Computed values

1. amorphous InGaZnO4 of low density (5.24 g/cm³), O atom (bonded to 1 Ga and 3 Zn; 2.88 Å from the defect) at an O vacancy holding two H (charge 0; as two H on metals; the missing O was bonded to 2 In and 2 Zn; nearest metals Zn at 2.1 Å, In at 2.2 Å, Zn at 2.6 Å, In at 3.2 Å and Ga at 3.4 Å): HSE06 on r2SCAN geometries (remark: such values missed their lab check; a learned potential made the glass; includes a lasting rearrangement of the glass) ¹⁷O quadrupole coupling constant (C_Q) -3.18 MHz